First-principles data

With r2SCAN+rVV10, we obtain for CsK₂As [Fm3̄m] a shear modulus of elasticity of 11 GPa and a Young's modulus (Y) of 27 GPa.

Calculations on CaGaSn [P6₃/mmc] with r2SCAN yield a shear modulus of elasticity of 33.5 GPa and a Young's modulus (Y) of 81 GPa.

Calculations on V₂RuB₂ [P4/mbm] with r2SCAN yield a shear modulus of elasticity of 186 GPa and a Young's modulus (Y) of 460 GPa.

With r2SCAN+rVV10, we obtain for CsYO₂ [P6₃/mmc] a shear modulus of elasticity of 46 GPa and a Young's modulus (Y) of 118 GPa.

With r2SCAN, we obtain for Mo₃Zn₅Al₄ [I4/mmm] a shear modulus of elasticity of 82 GPa and a Young's modulus (Y) of 209 GPa.

With r2SCAN, we obtain for cubic CsCdBr₃ a shear modulus of elasticity of 14 GPa and a Young's modulus (Y) of 37 GPa. In experiments on CsCdBr3 (hexagonal, P63/mmc), the shear modulus is 4.5 GPa (G44 = G55 component).

With PBE, we obtain for InAlO₃ [C2/m] a shear modulus of elasticity of 65 GPa and a Young's modulus (Y) of 169 GPa.

Calculations on Re₆OsPd [P6̄m2] with r2SCAN yield a shear modulus of elasticity of 183 GPa and a Young's modulus (Y) of 470 GPa.

With r2SCAN, we obtain for Ta₂Fe [I4/mcm] (NSP calculation) a shear modulus of elasticity of 62 GPa and a Young's modulus (Y) of 171 GPa.

Calculations on ZrNbBe₂B₂ [P6₃/mmc] with r2SCAN yield a shear modulus of elasticity of 193 GPa and a Young's modulus (Y) of 439 GPa.

Calculations on CsRbSe [R3̄m] with r2SCAN+rVV10 yield a shear modulus of elasticity of 6 GPa and a Young's modulus (Y) of 15 GPa.

Calculations on Sc₂Cu₂In [P4/mbm] with r2SCAN yield a shear modulus of elasticity of 50 GPa and a Young's modulus (Y) of 126 GPa.

Calculations on TiTa₃Nb₂Sn₂ [Pmm2] with PBE yield a shear modulus of elasticity of 32 GPa and a Young's modulus (Y) of 91 GPa.

With r2SCAN, we obtain for Sc₂Co₂In [P4/mbm] a shear modulus of elasticity of 44 GPa and a Young's modulus (Y) of 113 GPa.

Calculations on Ni₂Be₃B₂ [C2/c] with PBE yield a shear modulus of elasticity of 103 GPa and a Young's modulus (Y) of 262 GPa.

Calculations on NaMn₂CrO₆ [C2/m] with r2SCAN+rVV10 yield a shear modulus of elasticity of 53 GPa and a Young's modulus (Y) of 131 GPa.

With PBE, we obtain for hexagonal WC [P-6m2] a shear modulus of elasticity of 281 GPa and a Young's modulus (Y) of 679 GPa. Experimentally, it has a shear modulus of 262 GPa (298 K) and a Young's modulus of 700 GPa (hexagonal).

Calculations on CuAuIn2Te4 [P-421m] with r2SCAN+rVV10 yield a shear modulus of elasticity of 14.6 GPa and a Young's modulus (Y) of 38.5 GPa.

Calculations on NbVC2 [R-3m] with r2SCAN yield a shear modulus of elasticity of 213 GPa and a Young's modulus (Y) of 512 GPa.

With r2SCAN, we obtain for RbY₂F₇ [Cmmm] a shear modulus of elasticity of 25 GPa and a Young's modulus (Y) of 67 GPa.

With r2SCAN, we obtain for EuYAl₂O₆ [Pmn2₁] a shear modulus of elasticity of 125 GPa and a Young's modulus (Y) of 311 GPa.

Calculations on Ba₂LaTaO₆ [C2/m] with r2SCAN yield a shear modulus of elasticity of 45 GPa and a Young's modulus (Y) of 122 GPa.

With r2SCAN+rVV10, we obtain for Cs₂LiIr(CN)₆ [Fm3̄m] a shear modulus of elasticity of 6 GPa and a Young's modulus (Y) of 17 GPa.

Calculations on La₄Au₃Zn₄Si₃ [Amm2] with r2SCAN yield a shear modulus of elasticity of 39 GPa and a Young's modulus (Y) of 101 GPa.

Calculations on LaAl2Ge2 [I4/mmm] with r2SCAN yield a shear modulus of elasticity of 22 GPa and a Young's modulus (Y) of 59 GPa.

Calculations on wolframite InTaO₄ with r2SCAN yield a shear modulus of elasticity of 76 GPa and a Young's modulus (Y) of 202 GPa.

With r2SCAN, we obtain for NaReGe₄ [I4/mcm] a shear modulus of elasticity of 35 GPa and a Young's modulus (Y) of 88 GPa.

With r2SCAN+rVV10, we obtain for RbAuSe₂ [P4/mbm] a shear modulus of elasticity of 14 GPa and a Young's modulus (Y) of 36 GPa.

With r2SCAN+rVV10, we obtain for MnBe₂P₂ [P3̄m1] a shear modulus of elasticity of 59.4 GPa and a Young's modulus (Y) of 148 GPa.

With r2SCAN, we obtain for CaPtSb [Pnma] a shear modulus of elasticity of 40 GPa and a Young's modulus (Y) of 104 GPa.

Calculations on Zr₆Ag₅ [I4/mmm] with r2SCAN yield a shear modulus of elasticity of 38 GPa and a Young's modulus (Y) of 101 GPa.

Calculations on Rb2TiF6 [P-3m1] with r2SCAN yield a shear modulus of elasticity of 16 GPa and a Young's modulus (Y) of 40 GPa.